Simulation summary

an O vacancy near the interface of amorphous SiO2 on monolayer MoS2, 4.5 Å into the amorphous SiO2 from interface 1, total charge 0, reaction: Si-Si + H2O → Si-OH + H-Si | RPBE (remark: one path at one site in one model; may include a change elsewhere in the stack; the products have a lower arrangement; not checked against measurements) | FS energy referenced to the separated reactants, neutral site and gas-phase H<sub>2</sub>O: -0.45 eV